## GaInLi2Se4 (space group I-4, No. 82), under an applied pressure of 1.5 GPa
DFT (PBEsol) results
wavenumber of the lowest-lying optical phonon at the Brillouin zone centre (negative if imaginary): 57.65 cm-1
relative permittivity εr (electronic contribution, averaged over directions): 6.103
mean long-wavelength refractive index: 2.470
extraordinary minus ordinary refractive index: 0.080

## BaCdOPo (space group P6_3mc, No. 186), +0.75% (10-10) biaxial strain
DFT (r2SCAN) results
wavenumber of the lowest-lying optical phonon at the Brillouin zone centre (negative if imaginary): 28.44 cm-1

## Ge2PbSi5 (space group R3m, No. 160)
SevenNet-l3i5 (machine-learned potential) results
wavenumber of the lowest-lying optical phonon at the Brillouin zone centre (negative if imaginary): 42.05 cm-1

## Al3CuTi2 (space group Pm, No. 6)
PET-OMat-S (machine-learned potential) results
wavenumber of the lowest-lying optical phonon at the Brillouin zone centre (negative if imaginary): 64.11 cm-1

## AlIrLiTa (space group F-43m, No. 216)
DFT (PBEsol) results
wavenumber of the lowest-lying optical phonon at the Brillouin zone centre (negative if imaginary): 172.5 cm-1
relative permittivity εr (electronic contribution, averaged over directions): 20.84
mean long-wavelength refractive index: 4.565
extraordinary minus ordinary refractive index: 0.000

## PbHfO3 (space group R3m)
DFT (PBEsol) results
wavenumber of the lowest-lying optical phonon at the Brillouin zone centre (negative if imaginary): 71.97 cm-1

## trirutile zinc tantalate, uniaxial strain ∥ [001]: +3%
DFT (PBEsol) results
wavenumber of the lowest-lying optical phonon at the Brillouin zone centre (negative if imaginary): 32.17 cm-1
relative permittivity εr (electronic contribution, averaged over directions): 5.710
mean long-wavelength refractive index: 2.390
extraordinary minus ordinary refractive index: 0.094

## BiIn4 (space group P-3m1, No. 164), uniaxial strain ∥ [1-100]: +0.8%
DFT (PBEsol) results
wavenumber of the lowest-lying optical phonon at the Brillouin zone centre (negative if imaginary): 19.87 cm-1

## Ni2W (space group Immm, No. 71)
SevenNet-l3i5 (machine-learned potential) results
wavenumber of the lowest-lying optical phonon at the Brillouin zone centre (negative if imaginary): 105.4 cm-1

## CaRuZn2 (space group P4/mmm, No. 123)
hybrid DFT (HSE06) results
wavenumber of the lowest-lying optical phonon at the Brillouin zone centre (negative if imaginary): 135.0 cm-1

## Y2AgSi (space group Amm2)
DFT (PBEsol) results
wavenumber of the lowest-lying optical phonon at the Brillouin zone centre (negative if imaginary): 107.4 cm-1
electron-phonon coupling parameter: 0.262
electronic MFP λe (T = 300 K): 4.837 nm

## WAlO4 (space group C2/m), +2% biaxial strain in the (001) plane
PET-OMAD-S+D3(BJ) (machine-learned potential) results
wavenumber of the lowest-lying optical phonon at the Brillouin zone centre (negative if imaginary): 158.7 cm-1